Simulation summary

Calculations on an Ir substitutional on Ti in rutile TiO<sub>2</sub> (charge +2, spin 3/2, about D2h symmetry, nucleus: Ti with 6 O at 1.93 to 2.06 Å, 3.63 Å from the atom with the most spin, mean of 4 alike) with DD-PBE0 on HSE06 geometries (remark: not checked against measurements) yield a C<sub>Q</sub>(⁴⁷Ti) of -21.6 MHz. Calculations on a defect pair of a Ti substitutional on Al and a Ga substitutional on Al in wurtzite AlN (No. 186) (charge 0, spin 1/2, about C1 symmetry, nucleus: Ti with 4 N at 1.96 to 2.05 Å, part of the defect and with the most spin) with DD-PBE0 on HSE06 geometries (remark: not checked against measurements) yield a C<sub>Q</sub>(⁴⁷Ti) of -35.7 MHz. Calculations on a defect pair of an Y substitutional on Hf and a Ti substitutional on Hf in ordered Hf<sub>0.5</sub>Zr<sub>0.5</sub>O<sub>2</sub> (No. 7) (polar orthorhombic phase, Hf and Zr in alternate (001) planes, charge 0, spin 1/2, about C1 symmetry, nucleus: Ti with 7 O at 1.87 to 2.35 Å, part of the defect, 2.14 Å from the atom with the most spin) with HSE06 (remark: not checked against measurements; a lower, rearranged state exists) yield a C<sub>Q</sub>(⁴⁷Ti) of 35.5 MHz and an EFG asymmetry (V<sub>xx</sub> − V<sub>yy</sub>)/V<sub>zz</sub> of 0.84.